atomic H adsorbed on Rh(111) precovered with 7.6 H per nm², 1.57 nm² cell by rev-vdW-DF2 => adsorbate net charge from Bader charge analysis -0.15 e, Δφ on adsorption -0.01 eV, highest adsorbate normal-mode frequency (harmonic approximation) 1128 cm-1
CH3CHC(C)O(ads) on Mo(321) by rev-vdW-DF2 => adsorbate net charge from Bader charge analysis -1.60 e, adsorbate-induced work function change, one adsorbate per 1.11 nm² -0.19 eV, highest adsorbate normal-mode frequency (harmonic approximation) 3068 cm-1
NHN adsorbed on Ru(10-11) by rev-vdW-DF2 => adsorbate net charge from Bader charge analysis -0.83 e, adsorbate-induced work function change, one adsorbate per 0.93 nm² -0.29 eV, highest adsorbate normal-mode frequency (harmonic approximation) 3345 cm-1
SnCl4 adsorbed on the clean Ir(111) surface, molecular adsorbate, areal density 0.98 nm⁻² by r²SCAN+rVV10 (remark: partly dissociated, with a bond stretched by over 18%; at best metastable, as a reacted form is lower in r2SCAN+rVV10) => Q_Bader(adsorbate), net -0.81 e, ΔΦ -0.07 eV
WF6 on a-HfO2 with 6.7 F per nm², molecular adsorbate, areal density 0.84 nm⁻² by r²SCAN+rVV10 (remark: one small patch, and a learned potential made the glass; the surface is metastable, as it has a lower form; a bond of the surface opens) => Q_Bader(adsorbate), net -0.47 e, adsorption-induced vacuum level shift 0.88 eV
SiI4 on clean TiN(100), molecular adsorbate, areal density 0.86 nm⁻² by r²SCAN+rVV10 (remark: partly dissociated, with a bond stretched by over 18%; at best metastable, as a reacted form is lower in r2SCAN+rVV10) => Q_Bader(adsorbate), net -1.63 e, ΔΦ 2.10 eV
ZrCl4/(2×1)-O/W(110) with half a monolayer of threefold-site O, molecular adsorbate, areal density 0.88 nm⁻² by r²SCAN+rVV10 (remark: at best metastable, as a reacted form is lower in r2SCAN+rVV10) => Q_Bader(adsorbate), net -0.07 e, ΔΦ 0.55 eV
ZrCl4 on clean MgO(100), molecular adsorbate, areal density 0.71 nm⁻² by r²SCAN+rVV10 (remark: a bond of the surface opens) => Q_Bader(adsorbate), net -0.42 e, adsorption-induced vacuum level shift 0.96 eV
Hf(OiPr)4 adsorbed on amorphous SiO2 with 4.1 Si-CH3 per nm², molecular adsorbate, areal density 0.34 nm⁻² by r²SCAN+rVV10 (remark: one small patch, and a learned potential made the glass; at best metastable, as a reacted form is lower in r2SCAN+rVV10) => Q_Bader(adsorbate), net 0.02 e, adsorption-induced vacuum level shift -0.01 eV
hydrogen adatom on silicon (111) whose top-layer atoms each carry one fluorine atom, θ = 0.87 nm⁻² by r²SCAN+rVV10 (remark: an idealized termination; a bond of the surface opens) => Q_Bader(adsorbate), net -0.67 e, adsorption-induced vacuum level shift -0.07 eV, magnitude of the net Hirshfeld spin moment on the adsorbate 0.03 μB